DFT results

compound & case & theory & remark & Fermi level above the conduction band edge (undoped host with as many electrons in jellium) [eV] \\
\hline
Zn2SnO4 (P4122) with Mo at 3.12% of the Zn positions and a dopant density of 7.7×10^20 cm^-3 & periodic array of neutral dopants, site beside 6 O, at the undoped r2SCAN lattice, no spin-orbit coupling & TASK on r2SCAN geometries & not checked against measurements & 0.893 \\